Computed values

* Ga7N3P4 (Cm, monoclinic), Si_{Ga} defect (site 4 of 7), 1 in 21: r2SCAN substitution energy -0.1 eV
* Ag2SnTe3 (Fdd2), Cl substituting for Te (site 1 of 3), 1 in 12: r2SCAN+D3(BJ) substitution energy -0.5 eV
* Al2In4P5As (Pmm2, orthorhombic), Ga_{Al} defect (site 1 of 2), 1 in 4: PET-OMat-S (machine-learned potential) substitution energy 0.4 eV
* Hf3Ni4Ge2Si2 (C2/m), In substituting for Si, 1 in 6: HSE06 substitution energy 2.2 eV
* Sn5O6 (P21/c), N substituting for O (site 2 of 3), 1 in 24: r2SCAN+rVV10 substitution energy 4.4 eV
* FeIr2Pt (I-4m2), Ru substituting for Fe, 1 in 8: PBEsol substitution energy 0.4 eV
* AlIn3Zn2O8 (R-3m, rhombohedral), Sn_{In} defect, 1 in 6: r2SCAN substitution energy 1.2 eV
* Ga4InZn3Ca2 (C222, orthorhombic), Hf_{Ca} defect, 1 in 6: MACE-MPA-0 (machine-learned potential) substitution energy 1.7 eV
* NbHf4C4 (I4/m, tetragonal), Mo_{Nb} defect, 1 in 4: LDA (remark: doubtful: it includes the strain energy of another functional's geometry) substitution energy 0.7 eV
* CuPdHf (P4/nmm, tetragonal), Ni_{Pd} defect, 1 in 8: PET-OMat-S (machine-learned potential) substitution energy 0.6 eV
* Al5GaSrBa4 (P-6m2, hexagonal), Zn_{Ga} defect, 1 in 4: HSE06 substitution energy 0.5 eV
* AlCsTe2 (C2, monoclinic), I_{Te} defect (4-fold site), 1 in 16: HSE06 (remark: doubtful: it includes the strain energy of another functional's geometry) substitution energy 1.0 eV
* SnCu2MgTe4 (I-42m, tetragonal), Hf_{Sn} defect, 1 in 4: PBEsol substitution energy -0.6 eV
* Ir2Si (Pnma, orthorhombic), Ni_{Si} defect, 1 in 8: PBEsol substitution energy 2.1 eV
* Ge (P-3m1, trigonal), substitutional vanadium atom, 1 in 36: LDA (remark: doubtful: it includes the strain energy of another functional's geometry) substitution energy 2.5 eV
* purple plague (Al2Au), Ta_{Al} defect, 1 in 32: PBEsol (remark: doubtful) substitution energy 1.8 eV
* GaAl6NP6 (Cm), Hg substituting for Al (site 2 of 6), 1 in 18: r2SCAN+D3(BJ)-ATM+SOC (remark: doubtful) substitution energy 2.6 eV
* Cu7Ni5 (C2/m, monoclinic), Ag_{Ni} defect (next to 10 Cu and 2 Ni), 1 in 15: r2SCAN+rVV10 (remark: doubtful: it includes the strain energy of another functional's geometry) substitution energy 0.5 eV
* TaZr2HfSe8 (C2/m, monoclinic), Sb_{Se} defect (site 4 of 4), 1 in 16: LDA (remark: doubtful: it includes the strain energy of another functional's geometry) substitution energy 2.1 eV
* HfGeSiN4 (I2_12_12_1, orthorhombic), Al_{Si} defect, 1 in 4: HSE06 (remark: doubtful: it includes the strain energy of another functional's geometry) substitution energy 2.2 eV
* Hg4Cd2MgTe7 (Cm, monoclinic), Sb_{Te} defect (next to 3 Cd and 1 Hg), 1 in 21: AM05 (remark: doubtful: it includes the strain energy of another functional's geometry) substitution energy 1.3 eV
* AgLa3O6 (P2/m, monoclinic), Ra_{La} defect (6-fold site), 1 in 12: PBEsol substitution energy 4.9 eV
* ZnCu3Mg2 (P6_3/mmc, hexagonal), Li_{Zn} defect, 1 in 6: PET-OMat-S (machine-learned potential) substitution energy 0.4 eV
* YAlCO (P63mc), As substituting for C, 1 in 8: LDA (remark: doubtful: it includes the strain energy of another functional's geometry) substitution energy 0.2 eV
* 4H-SiC (P6_3mc, hexagonal), Nb_{Si} defect (site 1 of 2), 1 in 16: LDA (remark: doubtful: it includes the strain energy of another functional's geometry) substitution energy 3.4 eV
* zircon (ZrSiO4), H_{O} defect, 1 in 24: PBEsol substitution energy 6.4 eV
* CoAuSn6 (R-3), Pt substituting for Au, 1 in 4: HSE06 (remark: doubtful) substitution energy -0.7 eV
* Ti11Sb5 (C2, monoclinic), Bi_{Sb} defect (site 1 of 2), 1 in 10: TM (remark: doubtful: it includes the strain energy of another functional's geometry) substitution energy 1.3 eV
* Zr2Br5Cl (Amm2), Nb substituting for Zr, 1 in 8: r2SCAN+D3(BJ) substitution energy 2.7 eV
* NiSe (R-3m), Sb substituting for Ni, 1 in 14: r2SCAN (remark: doubtful: it includes the strain energy of another functional's geometry) substitution energy 1.5 eV
* CaH2PbO2Br2 (Cm, monoclinic), S_{O} defect (3-fold site), 1 in 8: OFR2 (remark: doubtful: it includes the strain energy of another functional's geometry) substitution energy 2.8 eV
* Ag2PtSr5 (P-1, triclinic), Co_{Pt} defect, 1 in 4: r2SCAN substitution energy 3.9 eV